1. Al$_3$NiCa$_3$Ge$_2$ [P-62m]: DFT-r2SCAN average volume of calcium atoms by Bader partitioning 13.4 Å^3, average volume of nickel atoms by Bader partitioning 24.8 Å^3, average volume of aluminum atoms by Bader partitioning 16.1 Å^3, average volume of germanium atoms by Bader partitioning 32.7 Å^3
2. Sr2MgPd3Zn4 [P-4m2]: DFT-r2SCAN average volume of strontium atoms by Bader partitioning 19.0 Å^3, average volume of magnesium atoms by Bader partitioning 8.0 Å^3, average volume of palladium atoms by Bader partitioning 26.3 Å^3, average volume of zinc atoms by Bader partitioning 19.8 Å^3
3. PaCrPtO$_6$ [P-31c]: DFT-r2SCAN average volume of platinum atoms by Bader partitioning 12.5 Å^3, average volume of chromium atoms by Bader partitioning 8.0 Å^3, average volume of protactinium atoms by Bader partitioning 15.2 Å^3, average volume of oxygen atoms by Bader partitioning 11.6 Å^3
4. La5Ru2Pt2 [Cmce]: DFT-r2SCAN average volume of lanthanum atoms by Bader partitioning 22.4 Å^3, average volume of ruthenium atoms by Bader partitioning 26.5 Å^3, average volume of platinum atoms by Bader partitioning 32.2 Å^3
5. FeCa$_2$TeO$_6$ [P-1]: r2SCAN+U average volume of calcium atoms by Bader partitioning 11.9 Å^3, average volume of iron atoms by Bader partitioning 9.3 Å^3, average volume of tellurium atoms by Bader partitioning 8.3 Å^3, average volume of oxygen atoms by Bader partitioning 13.3 Å^3
6. SrGe2Br6 [P21/c]: r2SCAN+rVV10 average volume of strontium atoms by Bader partitioning 19.7 Å^3, average volume of germanium atoms by Bader partitioning 19.7 Å^3, average volume of bromine atoms by Bader partitioning 39.5 Å^3
7. FeNaF$_4$ [P2$_1$/c]: r2SCAN+U average volume of sodium atoms by Bader partitioning 8.6 Å^3, average volume of iron atoms by Bader partitioning 7.2 Å^3, average volume of fluorine atoms by Bader partitioning 15.2 Å^3
8. PaFr$_3$S$_4$ [Cmmm]: r2SCAN+rVV10 average volume of francium atoms by Bader partitioning 44.3 Å^3, average volume of protactinium atoms by Bader partitioning 19.8 Å^3, average volume of sulfur atoms by Bader partitioning 34.5 Å^3
9. BaCaCuSb2 [Cmc21]: r2SCAN+rVV10 average volume of barium atoms by Bader partitioning 30.8 Å^3, average volume of calcium atoms by Bader partitioning 14.1 Å^3, average volume of copper atoms by Bader partitioning 18.6 Å^3, average volume of antimony atoms by Bader partitioning 43.2 Å^3
10. Co$_3$CaAs$_2$ [C2/m]: DFT-r2SCAN average volume of calcium atoms by Bader partitioning 13.4 Å^3, average volume of cobalt atoms by Bader partitioning 12.2 Å^3, average volume of arsenic atoms by Bader partitioning 21.8 Å^3
11. Ti6MoCo [I4/mmm]: DFT-r2SCAN average volume of titanium atoms by Bader partitioning 14.5 Å^3, average volume of molybdenum atoms by Bader partitioning 22.4 Å^3, average volume of cobalt atoms by Bader partitioning 18.6 Å^3
12. Fe$_5$Ge$_3$ [C2/c]: DFT-r2SCAN average volume of iron atoms by Bader partitioning 11.2 Å^3, average volume of germanium atoms by Bader partitioning 16.1 Å^3
13. Y4CrOS6 [Pmn21]: DFT-r2SCAN average volume of yttrium atoms by Bader partitioning 14.0 Å^3, average volume of chromium atoms by Bader partitioning 11.1 Å^3, average volume of oxygen atoms by Bader partitioning 13.4 Å^3, average volume of sulfur atoms by Bader partitioning 25.4 Å^3
14. SnLa$_2$SrN$_4$ [Cmcm]: DFT-r2SCAN average volume of strontium atoms by Bader partitioning 19.3 Å^3, average volume of lanthanum atoms by Bader partitioning 19.5 Å^3, average volume of tin atoms by Bader partitioning 14.9 Å^3, average volume of nitrogen atoms by Bader partitioning 18.1 Å^3
15. TiY$_2$Rb$_3$Te$_6$ [C2/m]: r2SCAN+rVV10 average volume of rubidium atoms by Bader partitioning 29.4 Å^3, average volume of yttrium atoms by Bader partitioning 16.6 Å^3, average volume of titanium atoms by Bader partitioning 12.8 Å^3, average volume of tellurium atoms by Bader partitioning 48.0 Å^3
16. Pd3CuAl4 [P4/mmm]: DFT-r2SCAN average volume of palladium atoms by Bader partitioning 21.9 Å^3, average volume of copper atoms by Bader partitioning 17.4 Å^3, average volume of aluminum atoms by Bader partitioning 7.0 Å^3
17. CrCu$_3$Rb$_2$F$_{12}$ [C2/m]: r2SCAN+U average volume of rubidium atoms by Bader partitioning 29.3 Å^3, average volume of copper atoms by Bader partitioning 9.1 Å^3, average volume of chromium atoms by Bader partitioning 6.3 Å^3, average volume of fluorine atoms by Bader partitioning 14.7 Å^3
18. Ga$_2$EuTe$_4$ [Cccm]: r2SCAN+rVV10 average volume of europium atoms by Bader partitioning 22.7 Å^3, average volume of gallium atoms by Bader partitioning 16.6 Å^3, average volume of tellurium atoms by Bader partitioning 41.2 Å^3
19. C$_{15}$H$_{17}$BrO$_3$S [P-1]: r2SCAN+rVV10 average volume of carbon atoms by Bader partitioning 9.4 Å^3, average volume of hydrogen atoms by Bader partitioning 6.6 Å^3, average volume of oxygen atoms by Bader partitioning 17.0 Å^3, average volume of sulfur atoms by Bader partitioning 6.8 Å^3, average volume of bromine atoms by Bader partitioning 35.2 Å^3
20. Mn$_3$GeS$_7$ [P1]: r2SCAN+rVV10 average volume of manganese atoms by Bader partitioning 11.1 Å^3, average volume of germanium atoms by Bader partitioning 12.7 Å^3, average volume of sulfur atoms by Bader partitioning 25.6 Å^3
21. Ga$_2$Rh$_3$La [P6/mmm]: DFT-r2SCAN average volume of lanthanum atoms by Bader partitioning 21.3 Å^3, average volume of rhodium atoms by Bader partitioning 19.3 Å^3, average volume of gallium atoms by Bader partitioning 12.9 Å^3
22. In$_6$ZnSb$_2$ [P-62m]: r2SCAN+rVV10 average volume of zinc atoms by Bader partitioning 18.9 Å^3, average volume of indium atoms by Bader partitioning 25.3 Å^3, average volume of antimony atoms by Bader partitioning 31.8 Å^3
23. Au$_3$Pt$_5$ [Cmmm]: DFT-r2SCAN average volume of platinum atoms by Bader partitioning 16.2 Å^3, average volume of gold atoms by Bader partitioning 15.9 Å^3
24. Y2Sc3Cu2 [C2/m]: DFT-r2SCAN average volume of yttrium atoms by Bader partitioning 22.2 Å^3, average volume of scandium atoms by Bader partitioning 18.3 Å^3, average volume of copper atoms by Bader partitioning 30.8 Å^3
25. ScMgTlTe$_3$ [P2$_1$/m]: r2SCAN+rVV10 average volume of thallium atoms by Bader partitioning 32.5 Å^3, average volume of magnesium atoms by Bader partitioning 6.8 Å^3, average volume of scandium atoms by Bader partitioning 12.2 Å^3, average volume of tellurium atoms by Bader partitioning 46.4 Å^3
26. Cd$_2$RuC$_6$N$_6$ [P-31m]: DFT-r2SCAN average volume of cadmium atoms by Bader partitioning 15.2 Å^3, average volume of ruthenium atoms by Bader partitioning 12.8 Å^3, average volume of carbon atoms by Bader partitioning 11.2 Å^3, average volume of nitrogen atoms by Bader partitioning 19.0 Å^3
27. Pd2Au2Zn7 [C2/m]: DFT-r2SCAN average volume of palladium atoms by Bader partitioning 18.2 Å^3, average volume of gold atoms by Bader partitioning 21.5 Å^3, average volume of zinc atoms by Bader partitioning 13.1 Å^3
28. In$_5$RhSc$_6$ [Cmmm]: DFT-r2SCAN average volume of scandium atoms by Bader partitioning 12.7 Å^3, average volume of rhodium atoms by Bader partitioning 29.7 Å^3, average volume of indium atoms by Bader partitioning 30.0 Å^3
29. Y2Mn12GaGe11 [P6mm]: DFT-r2SCAN average volume of yttrium atoms by Bader partitioning 14.0 Å^3, average volume of manganese atoms by Bader partitioning 12.0 Å^3, average volume of gallium atoms by Bader partitioning 16.0 Å^3, average volume of germanium atoms by Bader partitioning 17.6 Å^3
30. CdCuCsF$_6$ [Imma]: DFT-r2SCAN average volume of cesium atoms by Bader partitioning 37.2 Å^3, average volume of copper atoms by Bader partitioning 6.9 Å^3, average volume of cadmium atoms by Bader partitioning 14.4 Å^3, average volume of fluorine atoms by Bader partitioning 14.7 Å^3
31. Rh$_3$Mn$_3$Se$_8$ [R-3m]: DFT-r2SCAN average volume of manganese atoms by Bader partitioning 14.1 Å^3, average volume of rhodium atoms by Bader partitioning 15.6 Å^3, average volume of selenium atoms by Bader partitioning 25.7 Å^3
32. Ti4ZnAl5 [P4/m]: DFT-r2SCAN average volume of titanium atoms by Bader partitioning 12.6 Å^3, average volume of zinc atoms by Bader partitioning 17.6 Å^3, average volume of aluminum atoms by Bader partitioning 18.0 Å^3